Simulation summary

Calculations on AbbA–CaaC–AbbA–BccB-stacked 4L GaSe (atomic planes listed from the bottom, A/B/C for anions and a/b/c for cations) with rev-vdW-DF2 with spin-orbit coupling (remark: not checked against measurements) yield a contribution of layer 1 from the bottom to the conduction band minimum of 22 %, a contribution of layer 2 from the bottom to the conduction band minimum of 30 %, a contribution of layer 3 from the bottom to the conduction band minimum of 28 % and a contribution of layer 4 from the bottom to the conduction band minimum of 20 %.